DFT results

Crystal  Symmetry  Method  Result
TlGeSbO4  P21/m  r2SCAN+rVV10  energy above the hull (EAH) 89 meV per atom; cohesive energy 4.37 eV atom⁻¹; calculated density 6.46 g/cc; formation energy with SOC -1.396 eV atom⁻¹
Rb3Ho2ErO6  C2/m, no. 12  r2SCAN  effective mass of electrons along the crystallographic a axis 0.55 mₑ; effective mass of electrons along the crystallographic b axis 0.55 mₑ; effective electron mass along c* 0.64 mₑ
RbCaSb  P4/nmm  r2SCAN+rVV10  hole effective mass in the ab plane 2.2 mₑ; hole effective mass along the c axis 31 mₑ
C5H12CuIN2S  P-1, no. 2  r2SCAN+rVV10  nitrogen 2p occupation number per atom 3.1; N 2p-band center vs. VBM (occupied states) -6.27 eV; hydrogen 1s occupation number per atom 0.6; H 1s-band center vs. VBM (occupied states) -6.82 eV; copper 3d occupation number per atom 9.8; Cu 3d-band center vs. VBM (occupied states) -1.34 eV